With DFT-PBEsol, we obtain for Ta substituting for Nb (site 2 of 2) in Nb2Si3C5 (R3m) (25% Ta) a lattice constant a of 3.174 Å, a lattice constant c of 40.63 Å, a mean distance from the doped site to its 4 nearest neighbours of 2.054 Å and a change in volume per atom of 0.075 %.